MgCdZnS<sub>3</sub> (R3m), uniaxial ε_[11-20] = +2%, ε<sub>⊥</sub> = 0; GGA-PBEsol; minimum optical phonon frequency ω<sub>min</sub> at the Γ point (imaginary modes negative) 44.99 cm-1; average ε<sub>∞</sub> 5.430; long-wavelength refractive index n<sub>∞</sub> averaged over polarisation directions 2.330